Simulation summary

Compound & Space group & Case & Method & Calculated Eg^dir [eV] \\
\hline
hexagonal YTlSe2 & P6_3/mmc & biaxial ε∥ = -2%, (0001) plane & DD-PBE0 & 3.071 \\